{"formula": "NiSe", "case": "(110) film, about 9 Å thick, with S for the outermost Se", "xc": "HSE12s", "electronic density of states near the Fermi level (within about 0.2 eV) [states/eV per atom]": 0.630}
{"formula": "ZrFeSb", "sg": "No. 186", "xc": "HSE06", "electronic density of states near the Fermi level (within about 0.2 eV) [states/eV per atom]": 0.323, "spin polarization P close to the Fermi level [%]": -39.32, "largest local magnetic moment (spin contribution) [Bohr magnetons]": 2.522}
{"formula": "Ca5Ag4Zn", "sg": "No. 123", "case": "(110) facet, 5.2-Å-thick slab", "xc": "r²SCAN", "remark": "doubtful", "electronic density of states near the Fermi level (within about 0.2 eV) [states/eV per atom]": 0.794}
{"formula": "CaAuBi", "sg": "F-43m", "case": "(110) surface, 14.5 Å film", "xc": "LDA", "electronic density of states near the Fermi level (within about 0.2 eV) [states/eV per atom]": 0.129}
{"formula": "Ta4Mn", "sg": "No. 87", "case": "(110) facet, 15.3-Å-thick slab", "xc": "r²SCAN", "electronic density of states near the Fermi level (within about 0.2 eV) [states/eV per atom]": 0.792}
{"formula": "BaZrPd2Sb2", "sg": "No. 164", "case": "(10-10) facet, 11.8-Å-thick slab", "xc": "LDA", "electronic density of states near the Fermi level (within about 0.2 eV) [states/eV per atom]": 0.520}
{"formula": "Ti3VC2N2", "sg": "No. 8", "xc": "HSE06", "electronic density of states near the Fermi level (within about 0.2 eV) [states/eV per atom]": 0.325}
{"formula": "Ag2Al", "sg": "No. 15", "case": "(001) facet, 4.6-Å-thick slab", "xc": "MGGAC", "remark": "doubtful", "electronic density of states near the Fermi level (within about 0.2 eV) [states/eV per atom]": 0.369}
{"formula": "Pt4Cu5Ge", "sg": "No. 2", "xc": "LDA", "electronic density of states near the Fermi level (within about 0.2 eV) [states/eV per atom]": 0.316}
{"formula": "Ti4SiBi2", "sg": "No. 140", "case": "(101) facet, 11.1-Å-thick slab", "xc": "r²SCAN", "electronic density of states near the Fermi level (within about 0.2 eV) [states/eV per atom]": 0.938}
{"formula": "Ti4Al3", "case": "(0001) film, ca. 11 Å thick, outermost aluminum exchanged for indium", "xc": "PBEsol", "electronic density of states near the Fermi level (within about 0.2 eV) [states/eV per atom]": 1.057, "spin polarization P close to the Fermi level [%]": 2.21, "largest local magnetic moment (spin contribution) [Bohr magnetons]": 0.326}
{"formula": "Y2Pt3Cu", "sg": "P63/mmc", "case": "(10-10) surface, 14.1 Å film", "xc": "r²SCAN", "electronic density of states near the Fermi level (within about 0.2 eV) [states/eV per atom]": 0.523}
{"formula": "PdNiGe2", "sg": "No. 11", "case": "(010) facet, 3.5-Å-thick slab", "xc": "r²SCAN", "electronic density of states near the Fermi level (within about 0.2 eV) [states/eV per atom]": 0.626}
{"formula": "CuAu5Sn4", "sg": "No. 79", "case": "(110) facet, 11.8-Å-thick slab", "xc": "BLYP", "electronic density of states near the Fermi level (within about 0.2 eV) [states/eV per atom]": 0.336}
{"formula": "B19 VPt", "case": "(001) facet, 4.7-Å-thick slab", "xc": "r²SCAN", "electronic density of states near the Fermi level (within about 0.2 eV) [states/eV per atom]": 1.296}
{"formula": "WP4", "sg": "No. 15", "case": "(001) facet, 5.4-Å-thick slab", "xc": "HSE06", "electronic density of states near the Fermi level (within about 0.2 eV) [states/eV per atom]": 0.365}
{"formula": "La2Ni3Ge", "sg": "No. 187", "case": "(11-20) facet, 6.1-Å-thick slab", "xc": "HSE06", "electronic density of states near the Fermi level (within about 0.2 eV) [states/eV per atom]": 0.678}
{"formula": "Ti2V3Si4", "sg": "No. 14", "case": "(010) facet, 6.4-Å-thick slab", "xc": "LDA", "electronic density of states near the Fermi level (within about 0.2 eV) [states/eV per atom]": 0.922}
{"formula": "CaLaZn", "sg": "No. 107", "case": "(110) facet, 10.2-Å-thick slab", "xc": "r²SCAN", "electronic density of states near the Fermi level (within about 0.2 eV) [states/eV per atom]": 1.058}
{"formula": "Ta5W4Ru", "sg": "No. 123", "case": "(110) facet, 4.5-Å-thick slab", "xc": "r²SCAN", "electronic density of states near the Fermi level (within about 0.2 eV) [states/eV per atom]": 1.225}
{"formula": "AgCuNiSn", "sg": "R-3m", "case": "(10-10) surface, 3.8 Å film", "xc": "HISS", "electronic density of states near the Fermi level (within about 0.2 eV) [states/eV per atom]": 0.296}
{"formula": "Nb3WCN3", "sg": "No. 156", "xc": "vdW-DF", "electronic density of states near the Fermi level (within about 0.2 eV) [states/eV per atom]": 0.190}
{"formula": "Nb2VMo", "sg": "No. 225", "case": "(110) facet, 4.5-Å-thick slab", "xc": "GAM", "electronic density of states near the Fermi level (within about 0.2 eV) [states/eV per atom]": 1.766}
{"formula": "Ca2RhZn3", "sg": "No. 194", "case": "(10-10) facet, 9.2-Å-thick slab", "xc": "r²SCAN", "electronic density of states near the Fermi level (within about 0.2 eV) [states/eV per atom]": 0.513}
{"formula": "AuAg2Sn", "sg": "No. 119", "case": "(100) facet, 4.3-Å-thick slab", "xc": "PBEsol", "remark": "doubtful", "electronic density of states near the Fermi level (within about 0.2 eV) [states/eV per atom]": 0.373}
{"formula": "YPtP", "sg": "No. 187", "case": "(11-20) facet, 10.2-Å-thick slab", "xc": "v2-sregTM", "electronic density of states near the Fermi level (within about 0.2 eV) [states/eV per atom]": 0.330}
{"formula": "HfNb2Ga2", "sg": "No. 127", "case": "(100) facet, 7.0-Å-thick slab", "xc": "HSE06", "electronic density of states near the Fermi level (within about 0.2 eV) [states/eV per atom]": 0.856}
{"formula": "Fe5Co", "sg": "No. 164", "xc": "PBEsol", "electronic density of states near the Fermi level (within about 0.2 eV) [states/eV per atom]": 0.838, "spin polarization P close to the Fermi level [%]": 28.56, "largest local magnetic moment (spin contribution) [Bohr magnetons]": 2.495}
{"formula": "Cs2IrCl4Br2", "sg": "No. 139", "case": "(100) facet, 14.8-Å-thick slab", "xc": "PBEsol", "electronic density of states near the Fermi level (within about 0.2 eV) [states/eV per atom]": 0.816, "spin polarization P close to the Fermi level [%]": -75.00, "largest local magnetic moment (spin contribution) [Bohr magnetons]": 0.571}
{"formula": "V9W", "sg": "P21/m", "case": "(010) surface, 4.2 Å film", "xc": "WC", "electronic density of states near the Fermi level (within about 0.2 eV) [states/eV per atom]": 1.683}
{"formula": "NbW", "sg": "No. 227", "xc": "HSE06", "electronic density of states near the Fermi level (within about 0.2 eV) [states/eV per atom]": 0.603, "avg. Fermi velocity vF [10⁵ m/s]": 7.780}
{"formula": "MgZrPtPd", "sg": "No. 216", "case": "(110) facet, 9.2-Å-thick slab", "xc": "r2SCAN+D3(BJ)+SOC", "remark": "doubtful", "electronic density of states near the Fermi level (within about 0.2 eV) [states/eV per atom]": 0.593}